DFT results

With PBEsol ΔSCF on r²SCAN+rVV10 geometries, we obtain for a surface Co atom (bonded to 9 Co, and to N and 2 Si of the adsorbate; level with the adsorbate-free surface's top heavy atom) beside intact adsorbed trisilylamine on pristine cobalt (0001) substrate (at a coverage of 1.19/nm²) (remark: its lab check passed, but had no case like this; its calibration, in a metal, may not carry over; at best metastable, as a reacted form is lower; about the mean of a spin-split line) a Co 2p3/2 core-level binding energy relative to E_F (calibrated against one experimental peak) of 778.26 eV.